Calculations on GaAs (thickness 1 um, dopant conc. 1E+15 cm-3) with VASP (mBJ) yield a reverse breakdown voltage of 33.3 V and a field strength for a hole impact ionisation rate of 10⁴ per cm of 0.341 MV/cm. With VASP (mBJ), we obtain for 2H-AlN with a thickness of 6 µm and a doping density of 1 × 10¹⁶ cm⁻³ a reverse breakdown voltage of 3920 V, a tunneling current density at breakdown (log10) of -9.57 A/cm² and an E(α_n = 10⁴ cm⁻¹) of 6.76 MV/cm.